NaAgTl2S2Se2 (space group C2) | r²SCAN (remark: doubtful: the cell and its end members may not have kept one structure) | energy of mixing from AgTlSSe and NaTlSSe in the I212121 structure: 5.904 meV/atom